When amorphous BeTiO3 on Si is calculated with dielectric-dependent PBE0 (remark: a learned potential made the glass; this method failed its lab check), the theoretical dielectric film band gap (Eg) is 5.203 eV.

We ran dielectric-dependent PBE0 on amorphous B0.9Al0.1O1.5 on Ge (remark: a learned potential made the glass; this method failed its lab check) and found that its theoretical dielectric film band gap (Eg) is 10.032 eV.